{"formula": "ZnO (P63mc) with Hf on 2.08% of the Zn sites (8.8×10²⁰ cm⁻³)", "case": "periodic array of neutral dopants, at the undoped r2SCAN lattice, no spin-orbit coupling", "xc": "r²SCAN", "remark": "not checked against measurements", "free-electron density normalized to the dopant density (n/N_dop)": 2}
{"formula": "the reaction MoCl5* + AlH3* → AlH3Cl* + MoCl4* on Mo(110)", "xc": "harmonic transition-state theory on RPBE//rev-vdW-DF2", "remark": "a bond is so stretched that an adsorbate may be little more than its pieces; only an estimate, as no saddle converged", "common logarithm of the rate constant of the back reaction in s⁻¹ per site, at 300 °C and unit coverages": -2.1}
{"formula": "gas-phase dissociative electron attachment e⁻ + Ga(OiPr) → Ga + OiPr⁻", "xc": "B2GP-PLYP-D3(BJ)//ωB97X-D3(BJ)", "remark": "not checked against measurements", "thermochemical onset at 0 K [eV]": 2.48}
{"formula": "methylated amorphous SiO2 with 2.8 × 10¹⁴ Si-CH3/cm² and 1.4 × 10¹⁴ OH/cm² (SiOCH model)", "case": "reaction O-H* + Ta(NMe2)5 → O-Ta(NMe2)4* + HNMe2 (Ta(NMe2)5 = pentakis(dimethylamido)tantalum) at a full inhibitor layer of (dimethylamino)trimethylsilane (bound by SiMe3(NMe2) + H* → SiC3H9* + C2H7N; 0.7 per nm²), 1.45 nm² cell, gas at 10 Pa", "xc": "transition-state theory on r2SCAN+rVV10", "remark": "not checked against measurements; one patch of a glass that a learned potential made; the slab may have a lower form; with estimated vibrations", "kB T² d ln k/dT for the reaction from the adsorbed state at 250 °C [eV]": 0.88, "log10 of the prefactor of the reaction from the adsorbed state in s⁻¹ at 250 °C": 13.8, "log k (base 10, k in s⁻¹) for the surface reaction from the adsorbed state at 250 °C": 5.3, "log10 of the rate constant of the reverse reaction in s⁻¹ at 250 °C": 4.3, "log10 of the reaction probability at 250 °C": -7.8}
{"formula": "the gas-phase dissociation CrOF → CrF + O", "xc": "CCSD(T)//ωB97X-D3(BJ)", "remark": "not checked against measurements; some of this molecule's thresholds have a large triples correction", "BDE at 0 K [eV]": 5.38}
{"formula": "NH2 adsorbed on hydroxylated hexagonal La2O3(0001) with 10.0 OH per nm²", "case": "coverage 0.83 per nm², intact", "xc": "ωB97M-V//r2SCAN+rVV10", "remark": "not checked against measurements; one of several forms of this termination; the surface is metastable, as it has a lower form", "adsorption energy E_ads (negative = exothermic) [eV]": -0.51}
{"formula": "gaseous CCl2I2", "case": "name: dichlorodiiodomethane", "xc": "r2SCAN-D4//ωB97X-D3(BJ)", "remark": "this method's mean absolute error is over its lab check's limit", "vertical ionization energy [eV]": 8.99}
{"formula": "Cl-covered Si(001)-2×1 with rebonded SB steps", "case": "reaction Ge2H6(g) + Cl* → GeH3* + GeH3Cl(g) (exchange with a surface group; the two bonds swap partners) at a surface Si atom that is rebonded to a step, 4.73 nm² cell", "xc": "RPBE//r2SCAN+rVV10", "remark": "not checked against measurements; other bonds change too; the product isn't quite the equation's", "E(separated products) − E(separated reactants) [eV]": 1.51, "energy of the adsorbed products relative to the separated reactants, before desorption [eV]": 2.28, "desorption energy E_des (gaseous product) [eV]": -0.77}
{"formula": "Li+Sc co-substituted ZnO in the zinc blende structure (cation site fractions: Li 25%, Sc 25%)", "case": "stress-free, one quasi-random Zn24Li12Sc12O48 cell", "xc": "PBEsol", "remark": "not checked against measurements", "total energy difference with respect to the wurtzite phase [meV per formula unit]": 54.0}
{"formula": "elementary step Ir(CH2CHCH2)(CO)3* + * → Ir(CH2CCH2)(CO)3* + H* on Ir(111)", "xc": "optB88-vdW//rev-vdW-DF2", "remark": "the same calculation in rev-vdW-DF2 missed its lab check; the barrier may be far too high, as the path may not begin at the reactant's lowest pose; it probably has a faster way to split", "apparent activation barrier, referenced to the gas-phase reactant [eV]": -3.27}
{"formula": "Rh", "sg": "#225", "case": "Br bound to a monovacancy, vacancies in equilibrium, under 1 bar of Br2, if no compound forms", "xc": "r²SCAN", "remark": "not checked against measurements", "log₁₀ ceq (dissolved Br atoms per host atom, T = 100 °C)": -42.9, "log₁₀ ceq (dissolved Br atoms per host atom, T = 400 °C)": -25.3, "log₁₀ ceq (dissolved Br atoms per host atom, T = 800 °C)": -17.1}
{"formula": "clean NiAl(110)", "case": "surface Al atom (bonded to 6 Ni and 4 Al, and to O and C of the adsorbate; 0.1 Å above the adsorbate-free surface's top heavy atom) beside reacted Cr(CO)6 (split into C5CrO5 (on Al and Ni) and CO (on Ni)), coverage 1.08 per nm²", "xc": "PBEsol ΔSCF on r2SCAN+rVV10 geometries", "remark": "its lab check passed, but had no case like this; other products may be lower", "Al 2p3/2 CLS relative to the substrate component [eV]": 0.53}
{"formula": "the reaction CH2OH* → HCHO* + H* on Ni(111)", "xc": "optB88-vdW//rev-vdW-DF2", "remark": "the same calculation in rev-vdW-DF2 missed its lab check", "reaction barrier measured from the adsorbed reactant [eV]": 0.73}
{"formula": "the aqueous cleavage of the Si-N bond of Si(NH2)3-NH2 (a cluster model of silicon nitride) by water (helped by H3PO4)", "case": "3 further explicit waters, etchant at 1 mol/L, associative path", "xc": "r2SCAN-D4/SMD//B3LYP-D4", "remark": "this method missed its lab check", "relative Gibbs energy of TS4 (Si-N bond breaking, 25 °C, separated reactants set to zero) [kJ/mol]": -51.1, "free energy of the product complex with respect to the isolated reactants at 25 °C [kJ/mol]": -146.6}
{"formula": "ZrHfO4", "sg": "#7", "case": "hydrogen–carbon complex (H_i–C_O), polar orthorhombic phase, Hf and Zr in alternate (001) planes, charge 0, spin 1/2, on the O site with 2 Hf and 1 Zr at a mean 2.11 Å, about C1 symmetry, nucleus: O with 2 Hf at 2.05 to 2.16 Å and 1 Zr at 2.15 Å, 2.83 Å from the atom with the most spin", "xc": "HSE06", "remark": "this charge is never the stable one", "¹⁷O principal hyperfine coupling constant (smallest in magnitude) [MHz]": -1.93, "principal component of A(¹⁷O) with the second-largest magnitude [MHz]": -2.24, "largest-magnitude principal value of the ¹⁷O hyperfine tensor [MHz]": -11.7, "core correction A1c to the ¹⁷O Fermi-contact hyperfine coupling [MHz]": 2.39}
{"formula": "gas-phase silylation Ir(CH2CHCHCH2)Cp + SiH4 → Ir(CH2CHCHCH2)(SiH3) + CpH", "xc": "CCSD(T)//ωB97X-D3(BJ)", "remark": "not checked against measurements", "reaction enthalpy ΔHr (298 K) [kJ/mol]": 208.7}
{"formula": "MnP-type RhSi", "case": "r2SCAN structure, axes b < a < c", "xc": "r2SCAN+SOC + Boltzmann transport with a constant relaxation time", "remark": "the same calculation in r2SCAN missed its lab check on Hall coefficients for a constant mean free path; the mean Hall coefficient's sign depends on the scattering that is assumed; so anisotropic that a polycrystal's value can lie far from the mean", "ordinary Hall coefficient R0 at 295 K in a weak field parallel to a (negative for electron-like carriers) [×10⁻¹⁰ m³/C]": 3.12, "ordinary low-field Hall coefficient RH for B ∥ b at 295 K (negative for electrons) [×10⁻¹⁰ m³/C]": 2.23, "RH (ordinary, B → 0, B ∥ c, T = 295 K, negative if electron-like) [×10⁻¹⁰ m³/C]": 4.81, "ordinary Hall effect (OHE) coefficient averaged over orientations at 295 K (weak field, negative for electrons) [×10⁻¹⁰ m³/C]": 3.39}
{"formula": "Ru(tmm)(CO)3 adsorbed on Ru(10-15)", "case": "tmm: trimethylenemethane", "xc": "detailed balance with unit sticking on RPBE//rev-vdW-DF2", "remark": "the same calculation in rev-vdW-DF2 missed its lab check on binding energies", "common logarithm of the desorption rate coefficient k_des in s⁻¹ at 200 °C": -5.4, "common logarithm of the desorption rate coefficient k_des in s⁻¹ at 300 °C": -1.2, "common logarithm of the desorption rate coefficient k_des in s⁻¹ at 400 °C": 1.7}
{"formula": "gas-phase dissociation InH(OMe)2 → In(OMe)2 + H", "xc": "ωB97M-V//ωB97X-D3(BJ)", "remark": "not checked against measurements", "BDE at 0 K [eV]": 2.92}
{"formula": "amorphous In-Ga-Zn-O (In:Ga:Zn = 5:1:3)", "case": "O atom (bonded to 3 In and 1 Zn; to 2 In and 1 Zn without the defect; 3.92 Å from the defect) at interstitial H (charge -1; as a hydroxyl; nearest metals Zn at 2.4 Å, In at 2.6 Å, In at 2.7 Å, In at 2.7 Å and In at 2.8 Å)", "xc": "r²SCAN", "remark": "not checked against measurements; a learned potential made the glass; it may ionize in a larger cell; metals trap two of the electrons, and in HSE06 such forms are almost never as stable as charge +1; without the cell's charged background, about 0.2 eV higher per unit of positive charge; with the core hole its sign may differ", "initial-state O 1s binding energy relative to the average for oxygen in the defect-free film [eV]": -0.24, "change in the atom's initial-state O 1s binding energy on introducing the defect [eV]": 0.05}
{"formula": "the gas-phase dissociative electron attachment e⁻ + InMe(OH) → InMe⁻ + OH", "xc": "r2SCAN-D4//ωB97X-D3(BJ)", "remark": "not checked against measurements", "thermochemical onset at 0 K [eV]": 2.29}
{"formula": "(530) symmetrical tilt boundary (Σ = 17, [001] axis) in f.c.c. Cu", "xc": "LAK + Landauer transport", "remark": "the same calculation in r2SCAN missed its lab check", "Sharvin-corrected specific resistance [fΩ m²]": 0.141, "⟨R⟩, average electron reflection probability [%]": 14.0, "Landauer G/A [×10¹⁵ S/m²]": 0.9964}
{"formula": "gas-phase reaction Zr(NMe2)4 → ZrH(NMe2)3 + MeN=CH2", "xc": "ωB97M-V//PBE0-D3(BJ)", "remark": "not checked against measurements; the saddle lies below the separated products", "single-step enthalpy barrier at 298 K [kJ/mol]": 165.4, "Gibbs free energy of activation at 298 K and 1 bar (one step) [kJ/mol]": 169, "Gibbs free energy of activation at 500 K and 1 bar (one step) [kJ/mol]": 170, "Gibbs free energy of activation at 700 K and 1 bar (one step) [kJ/mol]": 170}
{"formula": "amorphous indium gallium oxide (In:Ga = 3:1 in atomic ratio) with interstitial hydrogen", "case": "charge -1, as a hydroxyl whose O is bonded to In at 2.15 Å, In at 2.27 Å, with the next O 2.02 Å from H", "xc": "r²SCAN", "remark": "a learned potential made the glass; this method's wavenumbers just missed their lab check", "harmonic O–H stretch wavenumber [cm⁻¹]": 3701, "O–H distance [Å]": 0.967, "Bader charge of H [e]": 0.56}
{"formula": "gaseous SF3", "case": "name: sulfur trifluoride", "xc": "B2GP-PLYP-D3(BJ)//ωB97X-D3(BJ)", "adiabatic ionisation energy [eV]": 8.36, "electron affinity (adiabatic) [eV]": 2.93}
{"formula": "polar orthorhombic (Pca21) ZrO2 with V on 12.5% of the cation sites and N on 6.25% of the anion sites", "case": "stress-free, one quasi-random Zr28V4O60N4 cell, single domain, axis 1 the long one and 3 along the polarization as counted from fluorite", "xc": "LDA", "remark": "not checked against measurements; a more distorted form of the stress-free polar phase is lower", "stiffness matrix element C11 [GPa]": 265, "stiffness matrix element C22 [GPa]": 347, "stiffness matrix element C33 [GPa]": 360, "stiffness matrix element C23 [GPa]": 127, "stiffness matrix element C13 [GPa]": 95, "stiffness matrix element C12 [GPa]": 101}
{"formula": "gas-phase reaction WO2I2 → WOI2 + O", "xc": "PBE0-D3(BJ)", "remark": "not checked against measurements", "ΔH_diss(298 K) of the bond [kJ/mol]": 653.3, "reaction entropy change at 298 K, 1 bar [J/(mol K)]": 158}
{"formula": "melt-quenched amorphous InGaZnO4 (quench rate 270 K/ps)", "case": "O atom (neighbours Ga at 1.82 Å (which has 4 O), Zn at 1.88 Å (4 O), Zn at 2.14 Å (4 O), In at 2.26 Å (5 O); 2.81 Å from the defect) at an O vacancy holding two H (charge 0; as two H on metals; the missing O was bonded to 2 In and 1 Ga; nearest metals Ga at 1.8 Å, In at 2.3 Å, Zn at 2.8 Å, In at 2.9 Å and Zn at 3.5 Å)", "xc": "LAK ΔSCF on r2SCAN geometries", "remark": "not checked against measurements; a learned potential made the glass; includes a lasting rearrangement of the glass", "oxygen 1s core-level binding energy minus its mean value in the film without defects [eV]": 0.43}
{"formula": "gaseous FeCl", "case": "name: iron monochloride", "xc": "PBE0-D3(BJ)//ωB97X-D3(BJ)", "remark": "the quartet is spin-contaminated, so the true gap may differ much; a ground state's spin is unsure", "electronic energy of the quartet relative to the sextet [eV]": 0.19}
{"formula": "a-Si3N4 with an areal density of 4.3 per nm² for NH2 and 4.3 per nm² for NH", "case": "MoCl5 adsorbed on a full inhibitor layer of CF3C2H4SH (bound by CF3C2H4SH + NH2* → C3H4SF3* + NH3; 3.4 per nm²), less one molecule per cell,, 1.16 nm² cell", "xc": "transition-state theory on rev-vdW-DF2//r2SCAN+rVV10", "remark": "not checked against measurements; one patch of a glass that a learned potential made; the reference layer relaxed to a lower form; the slab has a lower form; with estimated vibrations", "Arrhenius activation energy for molecular desorption (400 °C) [eV]": 0.86, "log10[k_des,mol (s⁻¹)] at 250 °C": 10.0, "log10[k_des,mol (s⁻¹)] at 400 °C": 11.9, "log10[k_des,mol (s⁻¹)] at 550 °C": 13.0}
{"formula": "SiCl3(OAc) → SiCl3 + OAc (gas phase)", "xc": "PBE0-D3(BJ)//ωB97X-D3(BJ)", "remark": "not checked against measurements", "BDE at 0 K [eV]": 4.65}
{"formula": "amorphous gallium zinc oxide (Ga:Zn = 2:1 in atomic ratio) with interstitial hydrogen", "case": "mean over sites", "xc": "r²SCAN", "remark": "a learned potential made the glass; not checked against measurements; some of its traps are shallow in r2SCAN, and may ionise in a larger cell", "hydride-to-hydroxyl conversion energy at charge -1 with two electrons trapped beside the OH [eV]": -0.14}